## NaGeCl3 [R3c]
HSE results
calculated widest DOS gap near the Fermi level EF: 4.704 eV
calculated energy separation between the highest filled and lowest empty states: 4.704 eV

## Al7P3As4 [P1]
DD-RSH-CAM results
calculated widest DOS gap near the Fermi level EF: 2.176 eV
calculated energy separation between the highest filled and lowest empty states: 2.176 eV

## Al5As3Sb2 [R3m], P substituting for As (site 1 of 3), 1 in 21
SOGGA results
calculated widest DOS gap near the Fermi level EF: 0.548 eV
calculated energy separation between the highest filled and lowest empty states: 0.548 eV

## Mg2Cd3Se5 [I-4m2], As substituting for Se (site 1 of 3), 1 in 25
r2SCAN+rVV10 results
calculated widest DOS gap near the Fermi level EF: 1.542 eV
calculated energy separation between the highest filled and lowest empty states: 0.000 eV

## Mg2CuAs2O8 [P-1], neutral interstitial He atom, supercell size: 26 atoms
GGA-PBEsol results
remark: doubtful
calculated widest DOS gap near the Fermi level EF: 1.507 eV

## Ba3MoO6 [R-3]
r2SCAN+rVV10 results
calculated widest DOS gap near the Fermi level EF: 2.770 eV
calculated energy separation between the highest filled and lowest empty states: 2.770 eV

## NaBa3SbO6 [R-3c]
optPBE-vdW results
calculated widest DOS gap near the Fermi level EF: 3.164 eV
calculated energy separation between the highest filled and lowest empty states: 3.164 eV

## NiTi2O5 [Cmcm]
r2SCAN+rVV10 results
calculated widest DOS gap near the Fermi level EF: 1.396 eV
calculated energy separation between the highest filled and lowest empty states: 1.396 eV

## Rb2MgMnF6 [P4/mmm], neutral Rb self-interstitial, supercell size: 30 atoms
HSE results
remark: not the ground state
calculated widest DOS gap near the Fermi level EF: 3.905 eV
calculated energy separation between the highest filled and lowest empty states: 0.338 eV
net magnetic moment of the simulation cell (spin only): 14 μB
largest single-site spin moment (m_max): 4.419 μB

## langasite Ba3Fe3Si2TaO14, neutral Ba-site vacancy, supercell size: 46 atoms
GGA-PBEsol results
remark: not the ground state; doubtful: the cell isn't fully relaxed
calculated widest DOS gap near the Fermi level EF: 0.755 eV
calculated energy separation between the highest filled and lowest empty states: 0.755 eV

## InGa4Al3N8 [Pm], neutral Ga vacancy (site 4 of 4), 64-atom cell
HSE results
calculated widest DOS gap near the Fermi level EF: 1.458 eV
calculated energy separation between the highest filled and lowest empty states: 1.458 eV
net magnetic moment of the simulation cell (spin only): 3 μB
largest single-site spin moment (m_max): 0.684 μB

## InGaPAs [P-4m2]
vdW-DF-cx results
calculated widest DOS gap near the Fermi level EF: 0.388 eV
calculated energy separation between the highest filled and lowest empty states: 0.388 eV

## InAl3P2As2 [Pm], neutral P self-interstitial, supercell size: 32 atoms
B3PW91 results
remark: doubtful: a missing or small moment may come from starting with too little spin, or none
calculated widest DOS gap near the Fermi level EF: 0.730 eV
calculated energy separation between the highest filled and lowest empty states: 0.000 eV
net magnetic moment of the simulation cell (spin only): 0.000 μB
largest single-site spin moment (m_max): 0.000 μB

## Mo4S2Se3Te3 [P1], neutral Mo-site vacancy (next to 2 S, 1 Se and 3 Te), supercell size: 24 atoms
r2SCAN0 results
remark: doubtful
calculated widest DOS gap near the Fermi level EF: 1.016 eV
calculated energy separation between the highest filled and lowest empty states: 1.016 eV

## PtSi3P2 [P1], B on the Si site (site 1 of 6), 5.56% B-doped
HSE results
calculated widest DOS gap near the Fermi level EF: 0.885 eV
calculated energy separation between the highest filled and lowest empty states: 0.000 eV

## Cs4In2S5 [P-1], Ba substituting for Cs (3-fold site), 1 in 16
r²SCAN results
calculated widest DOS gap near the Fermi level EF: 2.608 eV
calculated energy separation between the highest filled and lowest empty states: 0.000 eV